DFT results

Compound; Space group; System; Method; Driving force (−ΔE) for reaction with solid Fe [eV per Fe atom]; First-stage gravimetric Fe uptake capacity [%]
Ba2LaRuO6; C2/m; species: Fe; r²SCAN; 1.39; 8.6